compound; case; theory; result
PbSnSe2; sheet, two layers, turned 180°, Pb over Se; rVV10; "DOS within ~0.2 eV of EF 0.319 states/eV per atom; bilayer binding energy 0.456 J/m^2"
HfBiTe; free-standing 2D crystal, two layers, parallel, Te over Hf; rev-vdW-DF2; "DOS within ~0.2 eV of EF 0.469 states/eV per atom; bilayer binding energy 0.374 J/m^2"
SnAsSe3; sheet, two layers, turned 180°, Se over Se; HSE06+D3(BJ); DOS within ~0.2 eV of EF 0.372 states/eV per atom
MnSeTe; free-standing 2D crystal; rVV10; "DOS within ~0.2 eV of EF 0.601 states/eV per atom; spin polarisation near the Fermi level -9.85 %; max. atomic spin moment ms 2.906 μ_B"
Ni2AsSe2; sheet, two layers, turned 180°, Se over Se; HSE06+D3(BJ); DOS within ~0.2 eV of EF 0.283 states/eV per atom
CoSe; free-standing 2D crystal, two layers, turned 180°, Se over Se; r²SCAN+rVV10; "DOS within ~0.2 eV of EF 0.917 states/eV per atom; bilayer binding energy 0.301 J/m^2"
SnZnS2; free-standing 2D crystal, two layers, turned 180°, S over S; HISS; DOS within ~0.2 eV of EF 0.170 states/eV per atom
Ni3GaTe2; free-standing 2D crystal, two layers, parallel, Te over Te; HISS; DOS within ~0.2 eV of EF 0.374 states/eV per atom